DFT results

transition-state theory on r2SCAN+rVV10 run on bare Mo(110), reaction [C12H28NSi]* + MoO2Cl2 → Cl* + [C12H28NSi]MoO2Cl* at a full inhibitor layer of (dimethylamino)dimethyl(octyl)silane (bound by SiMe2(nOct)(NMe2) → SiC12H28N* + ½ H2; 2.6 per nm²), less one molecule per cell,, 1.54 nm² cell, gas at 10 Pa (remark: not checked against measurements; from a constrained structure, not a true saddle; may include the layer's own decomposition; the adsorbed precursor is ionized, so this holds only at about one per cell; the top may be a constrained point on the way into the layer; with estimated vibrations) finished: log10 of the prefactor of the reaction from the adsorbed state in s⁻¹ at 400 °C = 12.2